Computed values

When yttrium scandium oxide (YSc3O) in P2_1/c, no. 14 is calculated with r2SCAN, the nearest neighbours (Sc–O) is 2.19 Å and the nearest neighbours (Y–Y) is 3.31 Å.
We ran r2SCAN+SOC on Li1 P1 Se4 Tl2 in I-4, no. 82 and found that its valence spin splitting is 0.00 meV and its conduction spin splitting is 110 meV.
When rubidium silver gold phosphide (Rb4AgAuP2) in C2/m, no. 12 is calculated with r2SCAN+rVV10, the hole mass (along a) is 2.0 m_e, the hole mass (along b) is 2.5 m_e and the hole mass (along c) is 4.0 m_e.
We ran r2SCAN on lithium tin sulfide (LiSnS2) in R-3m, no. 166 and found that its unscreened plasma energy of free electrons is 3.54 eV, its least unscreened plasma energy over polarisations is 3.23 eV, its lowest plasmon is 1.24 eV, its interband onset is 2.20 eV, its width of clear window above plasmon is 0.97 eV and its sunlight absorbed by an opaque piece is 66 %.